First-principles data

Task: estimate the PBE result for the HfTiCN (11-20) surface (R3m, #160) (4.7 Å thick).
Answer: work function 3.15 eV

Q: What does PBE+D3(BJ) give for the In2CuAgS4 (100) surface (I-4, #82) (14.0 Å thick)?
A: The calculated band gap is 0.86 eV.

Task: estimate the PBEsol result for the point defect Ta_{Nb} (site 1 of 5) in NbSiC2 (Pm, #6) (10% Ta doping) (remark: doubtful: the cell isn't fully relaxed).
Answer: density of states within about 0.4 eV of the Fermi level 0.316 states/eV per atom

Task: estimate the MACE-MPA-0 (machine-learned potential) result for Pd2Ni3 (Immm).
Answer: lowest optical phonon at the zone centre (negative if imaginary) 104.2 cm⁻¹